DFT results

near-interface O vacancy with added SH, for a-SiO2 on a-InGaZnO4, z = 1.3 Å into amorphous InGaZnO4, with z = 0 at interface 1 by HSE06 hybrid DFT (remark: one site in one model; the passivant doesn't stay bonded at the defect; this method missed its lab check) -> isotropic hyperfine coupling constant A_iso of the 33S nucleus with the most spin density, charge state +6 23.4 MHz